Calculated properties

[HSE] (N2)_i in a-InZnO (In:Zn = 5:1), at a void-edge site hosting molecular N2 at q = 0, neither N coordinated to a metal, EF = EC, N2 gas reference (remark: a learned potential made the glass; not checked against measurements; without dispersion; one site in one model): defect formation energy, q = 0 = 0.77 eV
[r²SCAN] AlN in #186, ordered alloy with Zn substituting for 1 of 8 Al atoms, wurtzite, charge-neutral Al7ZnN8 supercell, space group P3m1, uniaxial tension along [0001], other stress components relaxed (remark: on a coarse k-mesh that may miss the band edges): E_LUMO − E_HOMO at the r²SCAN σ_max (0 in case of carrier doping by the impurity) = 0.00 eV
[r²SCAN on r²SCAN+rVV10 geometries] hydrogenated amorphous silicon carbonitride (SiCN:H) with 39% H (modelled as Si36N22C28H54), reaction Si-N + CH3OH → Si-OCH3 + H-N of one molecule with one Si-N bond, at one 1.79 Å bond picked for a low product, with the attacked Si bonded to 4 N, and the leaving N to 3 Si at angles of 112° and 127° to the bond (remark: the same calculation in r2SCAN+rVV10 missed its lab check on reaction energies; the glass is a bond-switching model): net reaction energy E_rxn (reference: molecule in vacuum and empty glass matrix, negative values favorable) = -1.58 eV
[HSE06 + Boltzmann transport with a constant mean free path] hexagonal HfRuSi in #189, cell and coordinates from the r²SCAN meta-GGA (remark: the same calculation in r2SCAN missed its lab check; so anisotropic that a polycrystal's value can lie far from the mean): 1/(e·abs(mean RH)) at 295 K = 1.01 ×10²² cm⁻³, Hall mobility μH at 295 K per nanometer of mean free path = 3.87 cm²/(V s)
[r²SCAN] an O vacancy in amorphous InGaZnO4 of low density (5.53 g/cm³), 168-atom sample no. 4, Fermi level at the conduction band minimum, against ½O2 (remark: a learned potential made the glass; not checked against measurements; corrected for the glass's own relaxation): E_f + Em (lowest formation energy, long-range migration barrier), q = +2 = 3.66 eV
[r²SCAN] ZnO, silver–hydrogen complex (Ag_Zn–H_i), charge 0, Cs symmetry, atom: the defect's H, with 1 O and 1 Ag as neighbours: Einstein frequency along the stiffest axis (all other atoms fixed) = 3279 cm⁻¹, single-atom vibrational frequency along the axis of intermediate stiffness with all other atoms frozen = 706 cm⁻¹, lowest principal Einstein frequency of the atom with the rest of the lattice held fixed = 693 cm⁻¹
[transition-state theory on optB88-vdW//r²SCAN+rVV10] unpassivated, adsorbate-free p(2x2) Ge(100) with asymmetric surface dimers, reaction SiCl4 → SiCl3* + Cl*, 1.28 nm² slab cell, gas phase at 10 Pa (remark: r2SCAN+rVV10 missed its lab check on sticking probabilities; a lower path may exist; with estimated vibrations): activation energy of the reaction from the adsorbed state, from the local Arrhenius slope at 250 °C = 0.54 eV, base-10 logarithm of the unimolecular rate constant from the adsorbed state in s⁻¹ at 250 °C = 7.9, decadic logarithm of the reverse reaction rate constant, k in s⁻¹, at 250 °C = -2.3, log10 of the forward rate per site in s⁻¹ at 250 °C, ignoring the reverse reaction = 0.5
[r²SCAN+rVV10] one F atom on free-standing monolayer 1H-MoS2 with O in place of one S of the upper face, where it lands from above (remark: within the noise): harmonic vib. freq. of the guest (3rd highest, fixed host) = 97 cm⁻¹
[r²SCAN on PBEsol geometries] cubic TaC in #225, oxygen atoms randomly occupying carbon lattice sites, defect-to-lattice-site ratio 12.0:100, corresponding to 24% of the carbon positions: approx. Ta share of PDOS(EF) = 88 %, approx. C share of PDOS(EF) = 8 %, approx. O share of PDOS(EF) = 4 %
[HSE] β-Ga2O3 in C2/m, interstitial O next to interstitial O, charge +1, spin 1/2, about C1 symmetry, nucleus: O with 1 O at 1.43 Å and 2 Ga at 1.89 to 1.94 Å, 2.46 Å from the atom with the most spin (remark: this charge is never the stable one): ¹⁷O principal hyperfine coupling constant (smallest in magnitude) = 0.41 MHz, intermediate-magnitude principal value of the ¹⁷O hyperfine tensor = 0.57 MHz, ¹⁷O HFC principal value Aii (greatest in magnitude) = -8.35 MHz, core-polarization contribution to the ¹⁷O isotropic hyperfine coupling constant = 2.16 MHz
[r²SCAN+rVV10] bare C54-TiSi2(001), reaction AcOH → C2H3O2* + H* (by C-H scission; AcOH = acetic acid), 1.57 nm² cell (remark: this method missed its lab check on barriers; includes a rearrangement of the surface; the slab has a lower form): reaction barrier from the adsorbed state = 1.79 eV
[r²SCAN on r²SCAN+rVV10 geometries] dried amorphous SiO2, with strained, exposed Si and 1.4 free OH per nm², C atom (bonded to 3 H and C) of intact adsorbed EtOH, coverage 0.69 per nm² (remark: one small patch, and a learned potential made the glass; the surface is metastable, as it has a lower form): ground-state Bader charge of C = -0.06 e, Bader charge of C with the core hole (hole charge included) = -1.13 e, change in adsorbate Bader electron population from the ground state to the core-hole state (overestimates electron transfer) = 0.08